{"formula": "MgCoSn", "sg": "P4/nmm, no. 129", "xc": "r²SCAN", "remark": "metallic, and in good metals electrons carry most of the heat", "bulk/shear modulus ratio": 2.18, "longitudinal sound velocity vL [km s⁻¹]": 4.24, "speed of sound (transverse waves) [km s⁻¹]": 2.26, "vm [km s⁻¹]": 2.52, "Debye temperature (ΘD) [K]": 284, "minimum lattice thermal conductivity κ_min [W m-1 K-1]": 0.70}
{"formula": "LaNiGa", "sg": "Pnma", "xc": "r²SCAN", "distance between the nearest nickel and gallium atoms [Å]": 2.46, "distance between the nearest lanthanum and nickel atoms [Å]": 2.94}
{"formula": "Mg2ZnBN3", "sg": "P63/mmc", "xc": "r²SCAN", "dE_g/dP [meV/GPa]": 10.3, "calculated ∂Eg/∂(ln V) [eV]": -1.23, "calculated hydrostatic deformation potential of the lowest direct gap (dE/d ln V) [eV]": -1.23, "K [GPa]": 119}
{"formula": "C12H14ClN3", "sg": "P-1, no. 2", "xc": "r2SCAN+rVV10", "principal component of the electric field gradient at the chlorine site [×10²¹ V/m²]": 34.0, "asymmetry parameter of the electric field gradient at Cl": 0.08, "unsigned quadrupole coupling constant (QCC) of Cl [MHz]": 67.2, "highest zero-field quadrupole resonance frequency of the Cl nuclei [MHz]": 33.6}